Calculated properties

surface obtained by adding 1.4 O atoms per nm² to the bare (100) face of TiN, recoil ejection of O from the surface, kick along the outward normal to the O atom, which has 1 O-Ti bond to the surface and is outermost, 0.71 nm² cell at 0 K by r2SCAN molecular dynamics (remark: not checked against measurements) -> min. recoil energy required for ejection 8.13 eV, threshold recoil energy normalized to the frozen-atom removal energy 1.07
gaseous B(CH2SiMe3)Cl2, name: dichloro(trimethylsilylmethyl)borane by binary-encounter-Bethe (BEB) theory on Hartree-Fock orbitals with an ωB97M-V threshold (remark: not checked against measurements) -> electron-impact ionization rate constant (Maxwellian EEDF, T<sub>e</sub> = 2 eV) 3e-16 m³/s, electron-impact ionization rate constant (Maxwellian EEDF, T<sub>e</sub> = 3 eV) 3.1e-15 m³/s, electron-impact ionization rate constant (Maxwellian EEDF, T<sub>e</sub> = 5 eV) 2.4e-14 m³/s, electron-impact ionization rate constant (Maxwellian EEDF, T<sub>e</sub> = 10 eV) 1.4e-13 m³/s
HfZrO<sub>4</sub> in Pc, substitutional nitrogen impurity at the oxygen site (N<sub>O</sub>), polar orthorhombic phase, Hf and Zr in alternate (001) planes, charge +2, spin 1/2, on the O site with 2 Hf and 1 Zr at a mean 2.11 Å, about C1 symmetry, nucleus: Zr with 7 O at 2.02 to 2.45 Å, 3.25 Å from the atom with the most spin by DD-PBE0 on HSE06 geometries (remark: the isotropic part is numerically unsure by about 3 MHz; the isotropic part lacks core polarization) -> isotropic ⁹¹Zr HFCC -13.6 MHz
pseudomorphic monolayer of Ag on Ru(0001) by PBEsol (remark: the added element's arrangement is assumed) -> vacuum work function 4.7 eV
CaSi in Cmcm, 0.2 at.% excess Ca by RPBE + dilute-defect thermodynamics (remark: the same calculation in r2SCAN missed its lab check on diffusion in compounds; a lower path may exist) -> E<sub>a</sub> = E<sub>f</sub> + E<sub>m</sub> for diffusion along [001] mediated by Si antisite-vacancy pairs at 300 °C, effective value 7.46 eV, c-axis effective activation energy for diffusion mediated by Si interstitials at 300 °C, E<sub>f</sub> + E<sub>m</sub> 3.84 eV
CuAl<sub>2</sub> in I4/mcm, free-standing [001] nanowire (d = 0.83 nm), 18 atoms per repeat, as Al12Cu6, 300 K, current along the wire by r²SCAN (remark: not checked against measurements) -> Sharvin conductance at a Fermi-level offset of -0.2 eV 3.68 G₀, Sharvin conductance at a Fermi-level offset of -0.1 eV 4.16 G₀, Sharvin conductance at a Fermi-level offset of +0.1 eV 2.06 G₀, Sharvin conductance at a Fermi-level offset of +0.2 eV 2.03 G₀
Pd<sub>5</sub>InSe in P4/mmm, r2SCAN structure by r2SCAN + SOC + Boltzmann transport with a constant relaxation time (remark: the same calculation in r2SCAN missed its lab check on Hall coefficients for a constant mean free path) -> ordinary Hall effect (OHE) coefficient in a weak a-axis magnetic field at 295 K (negative for electrons) -0.478 ×10⁻¹⁰ m³/C, ordinary weak-field Hall coefficient at 295 K with the field along the c axis (negative for electron-like carriers) -2.27 ×10⁻¹⁰ m³/C, directionally averaged low-field Hall coefficient R<sub>0</sub> at T = 295 K -1.08 ×10⁻¹⁰ m³/C
SiMeCl3 adsorbed on bare Ge(100), with buckled dimers (p(2×2)), coverage 0.78 per nm², intact by r2SCAN+rVV10 (remark: at best metastable, as a reacted form is lower in r2SCAN+rVV10) -> distortion energy of the surface on adsorption 0.01 eV, molecular deformation energy on adsorption 0.01 eV, adsorbate-surface interaction energy relative to the deformed fragments -0.50 eV, nonlocal dispersion contribution to the adsorption energy -0.32 eV
amorphous Si<sub>2</sub>N<sub>2</sub>O surface terminated with 1.7 NH<sub>2</sub>, 3.4 OH and 3.4 NH groups per nm², reaction NH2* + BuSH → SBu* + NH3 (BuSH = butanethiol), 1.18 nm² cell by rev-vdW-DF2//r2SCAN+rVV10 (remark: not checked against measurements; its edge-sharing tetrahedra may be unusually reactive; one patch of a glass that a learned potential made; the slab has a lower form) -> reaction energy to the fully separated products, referenced to the separated reactants -0.20 eV
antipolar Pbca-Hf<sub>0.5</sub>Zr<sub>0.5</sub>O<sub>2</sub> with 3.12% of the host cations replaced by strontium and 1.56% of the oxygen sites left vacant to compensate, stress-free, one quasi-random Zr16Hf15SrO63 cell by HSE06 on r2SCAN+rVV10 geometries (remark: not checked against measurements) -> energy of the highest filled state with respect to the polar Pca2_1 phase's, with the anions as the alignment reference -0.11 eV, CBM position referenced to the CBM of the polar Pca21 phase, using anion alignment 0.33 eV
gas-phase ion-pair formation e⁻ + Ta(NEt)F3 → TaF3⁻ + NEt⁺ (rearranged) + e⁻ by PBE0-D3(BJ)//ωB97X-D3(BJ) (remark: not checked against measurements) -> 0 K thermochemical threshold energy 11.94 eV
the aqueous cleavage of the Si-N bond of Si(NH2)-NH at a corner of the cage Si4(NH)6, whose other corners bear H (a cluster model of silicon nitride) by F⁻, 3 further explicit waters, etchant at 1 mol/L, associative path by r2SCAN-D4/SMD//B3LYP-D4 (remark: this method missed its lab check) -> free energy of the product complex with respect to the isolated reactants at 25 °C -34.6 kJ mol⁻¹
methylated amorphous SiO2 (a model of SiOCH), with 2.8 Si-CH3 and 1.4 OH per nm², reaction O-H* + Si(nPr)(OMe)3 → O-Si(nPr)(OMe)2* + MeOH (Si(nPr)(OMe)3 = trimethoxy(propyl)silane), 1.45 nm² cell, gas at 10 Pa by transition-state theory on rev-vdW-DF2//r2SCAN+rVV10 (remark: this method missed its lab check on sticking probabilities; one patch of a glass that a learned potential made; the saddle covers only part of the step; the slab may have a lower form) -> Arrhenius activation energy at 250 °C, relative to the adsorbed state 1.15 eV, log10 of the rate constant from the adsorbed state in s⁻¹ at 250 °C -0.4, log10(k_−1/s⁻¹) for the reverse step at 250 °C -1.2, log10 of the reaction probability per surface collision at 250 °C -12.1
alpha-Al<sub>2</sub>O<sub>3</sub>, substitutional manganese impurity at the aluminum site (Mn<sub>Al</sub>), charge +1, 3 unpaired electrons, no free-carrier scattering, 1e20 defects/cm³ by PBEsol (partly with r2SCAN force constants) + T-matrix and Boltzmann transport (remark: the same calculation in r2SCAN missed its lab check on dopants that give free carriers; leaves out scattering by the defect's spin or reorientation) -> mean inverse phonon lifetime at 2 THz from the defect mass difference alone 0.096 ns⁻¹, mean inverse phonon lifetime at 3 THz from the defect mass difference alone 0.60 ns⁻¹, mean inverse phonon lifetime at 4 THz from the defect mass difference alone 2.7 ns⁻¹, mean inverse phonon lifetime at 6 THz from the defect mass difference alone 45 ns⁻¹, mean inverse phonon lifetime at 8 THz from the defect mass difference alone 65 ns⁻¹, mean inverse phonon lifetime at 12 THz from the defect mass difference alone 30 ns⁻¹
single Ru atom on S-deficient freestanding monolayer 1T-SnS<sub>2</sub>, one S atom removed from the top surface by r2SCAN+rVV10 (remark: not checked against measurements; from below, a trap on the path costs more to leave) -> E<sub>b</sub>(top→bottom) through the sheet, referenced to the landing site 1.73 eV, bottom-to-top penetration barrier (E<sub>b</sub>) from the as-landed adsorbed state 1.71 eV
single interstitial W atom in a-TiN, relaxed from the largest voids, mean over sites by r²SCAN (remark: a learned potential made the glass) -> q<sub>Bader</sub>(W) at the lowest-barrier saddle point 0.98 e, Bader volume of W at the saddle point of the lowest-barrier hop 15.6 Å3, W magnetic moment at the saddle point of the easiest hop 0.0 Bohr magnetons, d<sub>min</sub>(W–X), X = any atom, at the lowest-energy-barrier saddle point 2.00 Å